DFT results

Compound, System, Functional, Remark, Result
Mo(110) slab with a p(2×1) array of O adatoms in threefold-coordinated hollows (½ monolayer), "C atom (in C8H21N2Si; bonded to N and 3 C; one of 2 alike) of reacted SiH2(NHtBu)2 (split into C8H21N2Si (on O) and H (on Mo)), coverage 0.55 per nm²", RPBE ΔSCF on r2SCAN+rVV10 geometries, "its lab check passed, but had no case like this; other products may be lower", "binding energy of the C 1s photoemission line (zero at the Fermi level, calibrated using one measured line) 286.40 eV"
surface-hydroxylated (0001) α-Al2O3 (areal density of bridging OH = 15.3 nm⁻²), "C atom (in a molecule with no bond to the surface; bonded to 4 C) of intact adsorbed dicobalt hexacarbonyl tert-butylacetylene, coverage 0.73 per nm²", HSE06 ΔSCF on r2SCAN+rVV10 geometries, "its lab check passed, but had no case like this", "C 1s core ionization energy (relative to the vacuum level of the surface with no adsorbate, calibrated using one experimental peak) 290.32 eV"